DFT results

With r²SCAN+rVV10, we obtain for the reaction Ge-S + HBr → Ge-Br + H-S of one molecule with one Ge-S bond in amorphous GeS2 (at one 2.21 Å bond picked as typical, with the attacked Ge bonded to 4 S, and the leaving S to 2 Ge at an angle of 98° to the bond) (remark: not checked against measurements; a learned potential made the glass) an insertion energy of the intact molecule from the gas phase to a site beside the bond in the empty glass of 0.40 eV.
Calculations on the reaction Si-O + H2S → Si-SH + H-O of one molecule with one Si-O bond in OH-containing amorphous SiO2 (OH/Si molar ratio 1/6, cell composition Si36O75H6) (one site chosen for a low-lying TS, d(Si–O) = 1.63 Å, ∠Si–O–Si = 136°, 4 O on the attacked Si, 2 Si on the leaving O) with r²SCAN on r²SCAN+rVV10 geometries (remark: not checked against measurements; the glass is a bond-switching model) yield an insertion energy of the intact molecule from the gas phase to a site beside the bond in the empty glass of -0.11 eV.
With r²SCAN+rVV10, we obtain for the reaction Al-N + NH3 → Al-NH2 + H-N of one molecule with one Al-N bond in Al3O3N in the amorphous state (at one 1.88 Å bond picked for a low transition state and for a low product, with the attacked Al bonded to 4 O and 1 N, and the leaving N to 4 Al at angles of 89°, 109° and 110° to the bond) (remark: not checked against measurements; a learned potential made the glass; other bonds change too; the search is unsure in glasses with a metal) an insertion energy of the intact molecule from the gas phase to a site beside the bond in the empty glass of 0.40 eV.
Calculations on the reaction Si-O + H2 → Si-H + H-O of one molecule with one Si-O bond in Al2SiO5 in the amorphous state (for a representative 1.64 Å bond between the Si under attack (bound to 4 O) and the leaving-group O (bound to 1 Si and 2 Al, at 128° and 132° to the bond)) with PBE0-D3(BJ) on r²SCAN+rVV10 geometries (remark: not checked against measurements; a learned potential made the glass; the search is unsure in glasses with a metal) yield an insertion energy of the intact molecule from the gas phase to a site beside the bond in the empty glass of 0.05 eV.
With PBE0-D3(BJ) on r²SCAN+rVV10 geometries, we obtain for the reaction Ge-Se + NH3 → Ge-NH2 + H-Se of one molecule with one Ge-Se bond in amorphous GeSe2 (at one 2.4 Å bond picked as typical, with the attacked Ge bonded to 4 Se, and the leaving Se to 2 Ge at an angle of 101° to the bond) (remark: not checked against measurements; a learned potential made the glass) an insertion energy of the intact molecule from the gas phase to a site beside the bond in the empty glass of 0.44 eV.
Calculations on the reaction Ge-Ge + HF → Ge-F + H-Ge of one molecule with one Ge-Ge bond in amorphous GeSe (at one 2.59 Å bond picked for a low transition state, with the attacked Ge bonded to 2 Se and 1 Ge, and the leaving Ge to 3 Se and 1 Ge at angles of 107°, 116° and 122° to the bond) with rev-vdW-DF2 on r²SCAN+rVV10 geometries (remark: not checked against measurements; a learned potential made the glass) yield an insertion energy of the intact molecule from the gas phase to a site beside the bond in the empty glass of -0.09 eV.
Calculations on the reaction Si-O + H2 → Si-H + H-O of one molecule with one Si-O bond in amorphous MgSiO3 (at one 1.73 Å bond picked as typical, with the attacked Si bonded to 4 O, and the leaving O to 2 Si and 1 Mg at angles of 94° and 158° to the bond) with r²SCAN+rVV10 (remark: not checked against measurements; a learned potential made the glass; the search is unsure in glasses with a metal) yield an insertion energy of the intact molecule from the gas phase to a site beside the bond in the empty glass of 1.04 eV.
Calculations on the reaction Si-CH3 + CH3OH → Si-OCH3 + CH4 of one molecule with one Si-CH3 bond in hydrogenated amorphous silicon carbide (SiC:H) with 42% H (modelled as Si40C44H60) (at one 1.89 Å bond picked as typical, with the attacked Si bonded to 4 C, and the leaving C to 3 H and 1 Si at angles of 111°, 111° and 112° to the bond) with r²SCAN on r²SCAN+rVV10 geometries (remark: not checked against measurements; the glass is a bond-switching model) yield an insertion energy of the intact molecule from the gas phase to a site beside the bond in the empty glass of 0.89 eV.
With r²SCAN on r²SCAN+rVV10 geometries, we obtain for the reaction Te-O + NH3 → Te-NH2 + H-O of one molecule with one Te-O bond in TeO2 in the amorphous state (site selected as typical, Te–O distance 1.99 Å, first shell of 4 O for the attacked Te and 2 Te for the leaving O, Te–O–Te = 126°) (remark: not checked against measurements; a learned potential made the glass) an insertion energy of the intact molecule from the gas phase to a site beside the bond in the empty glass of 0.03 eV.
With r²SCAN on r²SCAN+rVV10 geometries, we obtain for the reaction La-O + H2S → La-SH + H-O of one molecule with one La-O bond in amorphous La2Si2O7 (at one 2.43 Å bond picked as typical, with the attacked La bonded to 6 O, and the leaving O to 1 Si and 2 La at angles of 116° and 136° to the bond) (remark: not checked against measurements; a learned potential made the glass; other bonds change too; the search is unsure in glasses with a metal) an insertion energy of the intact molecule from the gas phase to a site beside the bond in the empty glass of 1.18 eV.
Calculations on the reaction Si-F + H2S → Si-SH + HF of one molecule with one Si-F bond in fluorosilicate glass (SiOF) with 7% F (modelled as Si36F8O68) (at one 1.58 Å bond picked as typical, with the attacked Si bonded to F at 1.58, O at 1.60, O at 1.62 and O at 1.62 Å, and the leaving F to 1 Si) with r²SCAN on r²SCAN+rVV10 geometries (remark: not checked against measurements; the glass is a bond-switching model) yield an insertion energy of the intact molecule from the gas phase to a site beside the bond in the empty glass of -0.16 eV.
With r²SCAN+rVV10, we obtain for the reaction Si-O + HBr → Si-Br + H-O of one molecule with one Si-O bond in bond-switching model of amorphous SiO2 at normal density (site selected as typical, Si–O distance 1.6 Å, first shell of 4 O for the attacked Si and 2 Si for the leaving O, Si–O–Si = 155°) (remark: not checked against measurements; the glass is a bond-switching model) an insertion energy of the intact molecule from the gas phase to a site beside the bond in the empty glass of 0.43 eV.
Calculations on the reaction Hf-O + HBr → Hf-Br + H-O of one molecule with one Hf-O bond in HfSiO4 in the amorphous state (one site selected for low TS energy, d(Hf–O) = 1.99 Å, ∠Hf–O–Si = 109°, attacked Hf with 5 O neighbors, leaving O with 1 Si and 1 Hf) with rev-vdW-DF2 on r²SCAN+rVV10 geometries (remark: not checked against measurements; a learned potential made the glass; the search is unsure in glasses with a metal) yield an insertion energy of the intact molecule from the gas phase to a site beside the bond in the empty glass of -0.41 eV.
With rev-vdW-DF2 on r²SCAN+rVV10 geometries, we obtain for the reaction P-O + CH3OH → P-OCH3 + H-O of one molecule with one P-O bond in PSG with a cation fraction P/(P + Si) of 1/9 (model Si32P4O74) (for cleavage of an individual 1.59 Å P–O bond chosen for a low-lying transition state, target P bearing 4 O, departing O shared by 1 P and 1 Si, bridging angle 136°) (remark: not checked against measurements; the glass is a bond-switching model) an insertion energy of the intact molecule from the gas phase to a site beside the bond in the empty glass of -0.41 eV.